Computed values

With r2SCAN meta-GGA, we obtain for interstitial C at the asymmetric 52.2° grain boundary (3 -4 0)/(2 -11 10) (Σ75) in fcc Rh (site ranked 17 of 141 from the most stable by a learned potential, 0.92 solute atoms per nm²) a minimum C–Rh separation of 1.93 Å, a net Bader charge of the C solute atom of -0.53 e and a Voronoi volume of the C solute of 9.6 Å3.